C (Fd-3m), N on C's site, charge 0, spin 1/2, about C3v symmetry, nucleus: C with 4 C at 1.53 to 1.54 Å, 3.73 Å from the atom with the most spin, mean of 3 alike / HSE06 / isotropic ¹³C hyperfine coupling a: 11.8 MHz / axial ¹³C hyperfine coupling b (A∥ = a + 2b): 1.11 MHz / net spin on the atom (in its Voronoi cell): 0.009 electrons / net s spin on the atom (in its PAW sphere): 0.002 electrons / net p spin on the atom (in its PAW sphere): 0.004 electrons
4H-silicon carbide (P6_3mc, No. 186), Zn at the Si position, 4H polytype, charge -1, spin 1/2, on the hexagonal site of Si, about Cs symmetry, nucleus: C with 4 Si at 1.88 to 1.90 Å, 5.99 Å from the atom with the most spin, mean of 2 alike / PBEsol on HSE06 geometries (remark: a mean over unlike nuclei or directions) / isotropic ¹³C hyperfine coupling a: 3.63 MHz / axial ¹³C hyperfine coupling b (A∥ = a + 2b): 3.17 MHz / net spin on the atom (in its Voronoi cell): 0.028 electrons